compound  system  method  remark  result
bare Co(0001)  reaction [C4H10O3P]* + Ru(tmm)(CO)3 → [C4H10O3P]Ru(tmm)(CO)2* + CO (Ru(tmm)(CO)3 = tricarbonyl(trimethylenemethane)ruthenium) at a full inhibitor layer of butylphosphonic acid (bound by BuPO3H2 → PC4H10O3* + ½ H2; 5.4 per nm²), less one molecule per cell,, 1.47 nm² cell  r²SCAN+rVV10  an unconfirmed saddle  reacting Ru-O distance at the transition state 2.29 Å; reacting Ru-C distance at the transition state 2.47 Å
bare TiN(100)  reaction RuO4 → RuO3* + O* at a full inhibitor layer of diethyl sulfide (bound by Et2S → C2H5S* + C2H5*; 2.2 per nm²), 1.78 nm² cell  r²SCAN+rVV10  an unconfirmed saddle; other bonds change too  reacting Ru-O distance at the transition state 3.08 Å; reacting O-Ti distance at the transition state 1.73 Å
OH-terminated amorphous SiO$_{2}$ (4.1 OH nm⁻²)  reaction Ru(tmm)(CO)3 → Ru(tmm)(CO)2* + CO (Ru(tmm)(CO)3 = tricarbonyl(trimethylenemethane)ruthenium) at a full inhibitor layer of (dimethylamino)dimethyl(3,3,3-trifluoropropyl)silane (bound by SiMe2(C2H4CF3)(NMe2) + H* → SiC5H10F3* + C2H7N; 2.1 per nm²), less one molecule per cell,, A = 1.45 nm² per cell  r²SCAN+rVV10  one patch of a glass that a learned potential made; the slab has a lower form  reacting Ru-O distance at the transition state 2.72 Å; reacting Ru-C distance at the transition state 2.85 Å
amorphous Si$_{3}$N$_{4}$ with 4.3×10¹⁴ cm⁻² NH$_{2}$ and 4.3×10¹⁴ cm⁻² NH  reaction [C6H12BO2]* + Ru(tmm)(CO)3 → [C6H12BO2]Ru(tmm)(CO)2* + CO (Ru(tmm)(CO)3 = tricarbonyl(trimethylenemethane)ruthenium) at a full inhibitor layer of pinacolborane (bound by HBpin + H* → BC6H12O2* + H2; 1.7 per nm²), A = 1.16 nm² per cell  r²SCAN+rVV10  one patch of a glass that a learned potential made; the slab has a lower form  reacting Ru-O distance at the transition state 3.46 Å; reacting Ru-C distance at the transition state 3.18 Å
bare Cu(111)  reaction [C2H3O2]* + Ru(chd)(CO)3 → [C2H3O2]Ru(chd)(CO)2* + CO (Ru(chd)(CO)3 = tricarbonyl(1,3-cyclohexadiene)ruthenium) at a full inhibitor layer of acetic acid (bound by AcOH → C2H3O2* + ½ H2; 6.7 per nm²), less one molecule per cell,, 1.48 nm² cell  r²SCAN+rVV10  an unconfirmed saddle  reacting Ru-O distance at the transition state 2.64 Å; reacting Ru-C distance at the transition state 2.73 Å